1. bare Pd(111), ordered monolayer of the carboxylic acid C9H18O2 (R-COOH → RCOO* + ½ H2, R = octyl), 5.09 molecules per nm², 1 per cell: BEEF-vdW on rev-vdW-DF2 geometries (remark: not checked against measurements; r2SCAN+rVV10's magnetism here may be an artefact) reaction energy per molecule (from the uncoated surface and the gas, negative if favourable) -0.36 eV, work function of the uncoated surface 5.48 eV